First-principles data

Q: What does DFT-PBEsol give for post-perovskite PtCaO₃?
A: The polycrystalline shear modulus in the Voigt-Reuss-Hill approximation is 75.20 GPa, the Hill-averaged Young's modulus is 196.0 GPa, the ν_VRH is 0.303, the aggregate compressional wave velocity V_P is 5.665 km/s, the transverse elastic wave velocity in the polycrystal is 3.010 km/s and the elastic Debye temperature θ_D is 445.9 K.

Q: What does PBEsol+D3(BJ)-ATM give for tetragonal barium tin nitride (BaSnN₂) in I4̄2d?
A: The polycrystalline shear modulus in the Voigt-Reuss-Hill approximation is 32.92 GPa, the Hill-averaged Young's modulus is 88.29 GPa, the C11 is 210.4 GPa, the C12 is 74.55 GPa, the C13 is 66.56 GPa and the C33 is 86.73 GPa.

Task: estimate the PET-OMAD-S (machine-learned potential) result for NbVMo2 in P4/mmm.
Answer: polycrystalline shear modulus in the Voigt-Reuss-Hill approximation 56.91 GPa, Hill-averaged Young's modulus 156.4 GPa, C11 278.2 GPa, C12 196.6 GPa, C13 146.6 GPa and C33 329.7 GPa

Q: What does DFT-r2SCAN give for HgSnSe in P3m1?
A: The polycrystalline shear modulus in the Voigt-Reuss-Hill approximation is 8.24 GPa, the Hill-averaged Young's modulus is 22.14 GPa, the C11 is 52.41 GPa, the C12 is 26.24 GPa and the C13 is 17.27 GPa.

Task: estimate the PET-OMAD-S (machine-learned potential) result for Ta6Zn2AlIn3 in I4mm.
Answer: polycrystalline shear modulus in the Voigt-Reuss-Hill approximation 49.67 GPa, Hill-averaged Young's modulus 135.1 GPa, C11 185.1 GPa, C12 170.3 GPa, C13 130.1 GPa and C33 209.8 GPa

Q: What does PET-MAD-S 1.6 (machine-learned potential) give for orthorhombic scandium zirconium nitride (ScZr₂N) in Cmmm?
A: The polycrystalline shear modulus in the Voigt-Reuss-Hill approximation is 33.23 GPa, the Hill-averaged Young's modulus is 89.75 GPa, the ν_VRH is 0.350, the aggregate compressional wave velocity V_P is 5.149 km/s, the transverse elastic wave velocity in the polycrystal is 2.471 km/s and the elastic Debye temperature θ_D is 313.2 K.

Task: estimate the MACE-MPA-0 (machine-learned potential) result for rhombohedral Pb₅STe₄ in R3̄m.
Answer: polycrystalline shear modulus in the Voigt-Reuss-Hill approximation 20.83 GPa, Hill-averaged Young's modulus 53.14 GPa, C11 65.78 GPa, C12 22.50 GPa, C13 30.36 GPa and C33 56.87 GPa

Q: What does SevenNet-0 (machine-learned potential) give for orthorhombic ruthenium iron oxide (RuFeO₃) in Amm2 (remark: not the ground state; doubtful: it relaxed to a cell whose proportions differ from the given one's by over 8%)?
A: The polycrystalline shear modulus in the Voigt-Reuss-Hill approximation is 17.45 GPa, the Hill-averaged Young's modulus is 50.00 GPa, the ν_VRH is 0.433, the aggregate compressional wave velocity V_P is 5.261 km/s, the transverse elastic wave velocity in the polycrystal is 1.812 km/s and the elastic Debye temperature θ_D is 262.2 K.

Q: What does EAM (force field) give for cubic Co-Au compound Co₇Au in Fm3̄m?
A: The polycrystalline shear modulus in the Voigt-Reuss-Hill approximation is 53.93 GPa, the Hill-averaged Young's modulus is 146.5 GPa, the C11 is 208.0 GPa, the C12 is 154.9 GPa, the C44 is 86.37 GPa and the ν_VRH is 0.358.

Q: What does PET-OMAD-S (machine-learned potential) give for rhombohedral AlCdSbSe in R3m?
A: The polycrystalline shear modulus in the Voigt-Reuss-Hill approximation is 20.43 GPa, the Hill-averaged Young's modulus is 53.92 GPa, the C11 is 81.63 GPa, the C12 is 35.41 GPa, the C13 is 31.42 GPa and the C33 is 88.96 GPa.

Q: What does MACE-MPA-0 (machine-learned potential) give for VMnZn in I4mm?
A: The polycrystalline shear modulus in the Voigt-Reuss-Hill approximation is 73.29 GPa, the Hill-averaged Young's modulus is 184.8 GPa, the C11 is 203.8 GPa, the C12 is 105.0 GPa, the C13 is 85.37 GPa and the C33 is 200.7 GPa.

Task: estimate the MACE-MPA-0 (machine-learned potential) result for BeAg2SnTeSe3 in P1.
Answer: polycrystalline shear modulus in the Voigt-Reuss-Hill approximation 15.14 GPa, Hill-averaged Young's modulus 40.83 GPa, highest zone-center phonon frequency of the computed cell 455.2 cm^-1, formation energy referenced to the I4̄ phases of BeAg₂SnSe₄ and BeAg₂SnTe₄ 9.023 meV per atom, ν_VRH 0.348 and aggregate compressional wave velocity V_P 3.416 km/s